DFT results

Formula	Case	Functional	Remark	Result
O_i in a TiN(001)/a-HfO₂/TiN(001) stack with 5.2 extra O atoms/nm²	9.4 Å from the outer electrode plane, interface 2, amorphous HfO₂ region, 8.6×10¹³ per cm²	r2SCAN meta-GGA	one site in one model; includes a wider rearrangement of the stack; a lone defect's would differ; only one void was searched; not checked against measurements	formation energy with the electron reservoir at the electrode Fermi level and O₂ molecules as the atomic reservoir -0.85 eV
Al substituting for Ta in a TaN(001)/monoclinic HfO₂(001)/TaN(001) stack	outermost electrode layer at interface 1, site coordinated by 4 N + 1 O, 7.5×10¹³ cm⁻²	r2SCAN meta-GGA	one site in one model; includes a wider rearrangement of the stack; not checked against measurements	formation energy at the electrode's Fermi level (against fcc Al and bcc Ta) -0.14 eV
an O vacancy in a stack of amorphous HfO2 between Ru(0001) electrodes	2.2 Å from the electrode's outer plane at interface 1, at a site bonded to 3 Hf + 1 Ru, 10.5×10¹³ per cm²	r2SCAN meta-GGA	one site in one model; includes a wider rearrangement of the stack; not checked against measurements	formation energy with the electron reservoir at the electrode Fermi level and O₂ molecules as the atomic reservoir 3.97 eV; ΔE_scav for O from this site to an interstitial position in the bulk-like part of the electrode (< 0 favourable) 4.88 eV; segregation energy of this site's O to the nearer interface (negative = segregation favored) 0.32 eV
O on N's site in a stack of amorphous ZrO2 between TiN(001) electrodes	4.2 Å inside the electrode from interface 1, at a site bonded to 6 Ti, 8.6×10¹³ per cm²	GGA-PBEsol	one site in one model; not checked against measurements	E_f(E_F,electrode) relative to molecular O₂ and molecular N₂ -1.66 eV
Al on Hf's site in a stack of orthorhombic Hf0.5Zr0.5O2 between W(001) electrodes	3.1 Å from the electrode's outer plane at interface 1, in the orthorhombic Hf0.5Zr0.5O2, at a site bonded to 6 O, 7.5×10¹³ per cm²	HSE06 hybrid DFT	one site in one model; a hybrid's energy for a metal is a doubtful reference; not checked against measurements	E_f(E_F = electrode Fermi level) vs. fcc Al and hcp Hf 2.07 eV
interstitial O in a stack of orthorhombic Hf0.5Zr0.5O2 between TiN(111) electrodes with 5.6 more O per nm²	within the electrode, d = 2.6 Å from interface 1, 6.3×10¹³ cm^-2	GGA-PBEsol	one site in one model; not checked against measurements	formation energy with the electron reservoir at the electrode Fermi level and O₂ molecules as the atomic reservoir 1.08 eV
interstitial H atom in a stack of amorphous SiO₂ between two Ru(0001) electrodes, with 1.1 excess O atoms per nm²	6.2 Å from the outer electrode plane, interface 1, amorphous SiO₂ region, 10.5×10¹³ per cm²	HSE06 hybrid DFT	one site in one model; the defect moves or rebonds away from this site; run without spin; only one void was searched; not checked against measurements	formation energy with the electron reservoir at the electrode Fermi level and H₂ molecules as the atomic reservoir 1.08 eV
Cl substituting for C in a Ti₃AlC(001)/monoclinic HfO₂(001)/Ti₃AlC(001) stack	depth in electrode 0.8 Å (from interface 1), coordination 6 Ti, sheet density 7.5×10¹³ cm⁻²	LAK	one site in one model; the defect moves or rebonds away from this site; includes a wider rearrangement of the stack; far spins add noise; not checked against measurements	formation energy at the electrode's Fermi level (against Cl2 molecules and graphite) 1.61 eV
interstitial O in a stack of monoclinic HfO2(010) between W(110) electrodes with 5.6 more O per nm²	9.7 Å from the electrode's outer plane at interface 1, in the monoclinic HfO2, 9.4×10¹³ per cm²	LAK	one site in one model; includes a wider rearrangement of the stack; a lone defect's would differ; only one void was searched; not checked against measurements	formation energy with the electron reservoir at the electrode Fermi level and O₂ molecules as the atomic reservoir -1.36 eV